Simulation summary

Formula  Symmetry  Method  Result
Zr$_{6}$ZnO  P$\bar{1}$  r²SCAN  quadrupole coupling size (O) 0.972 MHz; highest NQR line (O) 0.263 MHz
LiBi$_{2}$PdO$_{6}$  R3  r²SCAN  electron density of states mass 12 m_e; effective density of conduction states at 300 K 9.9e+20 per cm³; distance to the next conduction band of its spin 1.03 eV; hole mass 9.2 m_e; hole density of states mass 10 m_e; effective density of valence states at 300 K 8.2e+20 per cm³
YSc$_{3}$Ni$_{2}$  Pmc2$_{1}$  r²SCAN  volume 20.5 Å³/atom
FeNi$_{2}$Cu  I4/mmm  r²SCAN  mean Bader charge (Fe) 0.49 e; mean Bader charge (Ni) -0.20 e; mean Bader charge (Cu) -0.09 e
Ti$_{5}$MoC$_{6}$  C2/m  r²SCAN  shear modulus 207 GPa; Young's modulus 498 GPa; Poisson ratio 0.20; density 5.57 g/cm³; hydrostatic bulk modulus 281 GPa; universal anisotropy index 0.02
Li2CeYF8  I-4  r²SCAN+U  volume 12.7 Å³/atom
La$_{2}$Ir  Pnma  r²SCAN  interband ε2 (0.5 eV) 68; interband ε2 (0.75 eV) 41; interband ε2 (1 eV) 35; interband ε2 (1.25 eV) 30; interband ε2 (1.5 eV) 23; interband ε2 (2 eV) 11
W$_{2}$MoCr  P4/mmm  r²SCAN  mean Bader charge (W) -0.15 e; mean Bader charge (Mo) 0.02 e; mean Bader charge (Cr) 0.27 e
Mg$_{2}$MnRh$_{9}$  P4/mmm  r²SCAN  electrons per atom (filled shells, Mn 3d) 5.5; band centre from the Fermi level (filled shells, Mn 3d) -2.88 eV; electrons per atom (filled shells, Rh 4d) 8.4; band centre from the Fermi level (filled shells, Rh 4d) -2.57 eV
Zr3Ni4Si4  Immm  r²SCAN  formation energy -0.91 eV/atom
La$_{3}$Zn$_{3}$Ga$_{8}$  C2/m  r²SCAN  colour CIELAB (L*) 83; colour CIELAB (a*) 0.00; colour CIELAB (b*) 2; colour CIELAB (C*) 2
YScRu  P-62m  r²SCAN  field gradient Vzz (Y) -3.00 ×10²¹ V/m²; field gradient's asymmetry (Y) 0.61; field gradient Vzz (Sc) -1.18 ×10²¹ V/m²; field gradient's asymmetry (Sc) 0.15; quadrupole coupling size (Sc) 6.29 MHz; highest NQR line (Sc) 1.34 MHz
MnAu$_{6}$Zn$_{8}$  R$\bar{3}$  r²SCAN  states at the Fermi level 0.32 per eV per atom
Au$_{2}$GaBi  Pmmn  r²SCAN  states at the Fermi level per eV per atom of its element (Au 5d) 0.099; states at the Fermi level per eV per atom of its element (Ga 4s) 0.11; states at the Fermi level per eV per atom of its element (Ga 4p) 0.39; states at the Fermi level per eV per atom of its element (Bi 6s) 0.029; states at the Fermi level per eV per atom of its element (Bi 6p) 0.54
YHfAl  P4/nmm  r²SCAN  width of hyperbolic range 0.00 eV; mean interband ε2 from 800 to 2500 nm 34
MgAlB4  Immm  r²SCAN  absorption of a small sphere in water (400 to 700 nm) 32 μm²/μm³; absorption of a small sphere in water (700 to 1350 nm) 8.0 μm²/μm³